First-principles data

compound  method  relaxation energy of the first electron [eV]  correlation energy U [eV]
HfO₂ with a four-coordinated vacancy next to tin under Δμ(O) = −3.9 eV conditions  VASP (PBEsol, Makov-Payne)  1.39  -0.494